Boltzmann equation in PET-MAD, on a structure that the potential relaxed and DFT didn't gives Ba3LaAl3O9 (barium lanthanum aluminum oxide) [R-3m] (temperature: 600) a mode-averaged relative phonon linewidth ⟨Γ/ω⟩ (MLFF + BTE, 600 K) of 10.80 %.